First-principles data

We ran r²SCAN on Si<sub>2</sub>ThV<sub>2</sub>Y (space group P4mm, #99) and found that its E<sub>f</sub> is -0.56 eV atom⁻¹.
When CaPd<sub>3</sub> (space group P6<sub>3</sub>/mmc, #194) (non-spin-polarized) is calculated with r²SCAN, the E<sub>f</sub> is -0.49 eV atom⁻¹.
We ran r²SCAN on Ca<sub>6</sub>InO<sub>2</sub>Sb (space group Fm-3m, #225) and found that its E<sub>f</sub> is -1.79 eV atom⁻¹.
In the lab, PbI2 (P-3m1) shows a formation enthalpy of -175.48 kJ/mol (298 K). When PbI2 (space group Pnnm) is calculated with r2SCAN+rVV10, the E<sub>f</sub> is -0.69 eV atom⁻¹.